DFT results

Formula	Space group	Method	Remark	ΔH_mix relative to Ge2SnF8 (C2/m) and Ge2SnCl8 (C2/m) [meV per atom]
Ge2SnClF7	Cm	vdW-DF3-opt1	doubtful: it includes the strain energy of another functional's geometry	21.28